First-principles data

With HISS, we obtain for the (Si_Ga–Va_In) defect complex in GaInO4Zn [P2/m, no. 10] (ordered cation arrangement, at the In site with 6 O nearest neighbours, mean distance 2.19 Å, net magnetization 1 μB in charge state -1 and 0 μB in charge state -2) (remark: such barriers missed their lab check, and real ones can be far lower) a classical capture barrier from the configuration-coordinate curves (electron capture at charge -1) of 0.12 eV, a Marcus capture barrier (electron capture at charge -1) of 0.14 eV and a Marcus capture barrier (hole capture at charge -2) of 0.04 eV. Calculations on O_N in N2OSi2 [Cmc2_1, no. 36] (spin state with total moment 1 μB for defect charge -2 and 0 μB for defect charge -3) with DD-r2SCAN (remark: one charge is never the lowest (negative U); one vibration describes it poorly; such barriers missed their lab check, and real ones can be far lower) yield a classical capture barrier from the configuration-coordinate curves (electron capture at charge -2) of 0.07 eV and a Marcus capture barrier (electron capture at charge -2) of 0.06 eV. With HSE, we obtain for the (O_C–H_i) defect complex in 4H-CSi (hexagonal C site, spin moment 0 μB in charge state +3 and 1 μB in charge state +2) (remark: one charge is never the lowest (negative U); the pair isn't bound at some charges; one vibration describes it poorly; such barriers missed their lab check, and real ones can be far lower) a classical capture barrier from the configuration-coordinate curves (hole capture at charge +2) of 0.28 eV and a Marcus capture barrier (hole capture at charge +2) of 0.14 eV. With HSE, we obtain for Ta on Al's site in wurtzite AlN [P63mc] (net spin 0 μB at charge +2 and 1 μB at charge +1) (remark: from an extrapolated curve; such barriers missed their lab check, and real ones can be far lower) a classical capture barrier from the configuration-coordinate curves (electron capture at charge +2) of 0.80 eV. With HISS, we obtain for the (Cu_Zn–Va_Zn) defect complex in OZn (net magnetization 2 μB (q = -1), 1 μB (q = -2), metastable geometry for q = -1) (remark: from an extrapolated curve; such barriers missed their lab check, and real ones can be far lower) a classical capture barrier from the configuration-coordinate curves (hole capture at charge -2) of 0.20 eV. With HISS, we obtain for Fe_Ge in argutite (GeO2) (net magnetization 2 μB (q = 0), 3 μB (q = -1), metastable geometry for q = -1) (remark: a lower electronic state was found; such barriers missed their lab check, and real ones can be far lower) a classical capture barrier from the configuration-coordinate curves (electron capture at charge 0) of 0.59 eV, a Marcus capture barrier (electron capture at charge 0) of 0.73 eV, a classical capture barrier from the configuration-coordinate curves (hole capture at charge -1) of 0.16 eV and a Marcus capture barrier (hole capture at charge -1) of 0.12 eV. With DD-r2SCAN, we obtain for the (Bi_Si–Si_i) defect complex in Si (net magnetization 0 μB (q = +1), 1 μB (q = 0), metastable geometry for q = 0) (remark: from an extrapolated curve; such barriers missed their lab check, and real ones can be far lower) a classical capture barrier from the configuration-coordinate curves (electron capture at charge +1) of 0.13 eV. Calculations on the (Zr_Si–O_i) defect complex in low quartz (O2Si) (spin state with total moment 0 μB for defect charge 0 and 1 μB for defect charge -1) with r²SCAN (remark: a lower electronic state was found; from an extrapolated curve; such barriers missed their lab check, and real ones can be far lower) yield a classical capture barrier from the configuration-coordinate curves (electron capture at charge 0) of 0.02 eV.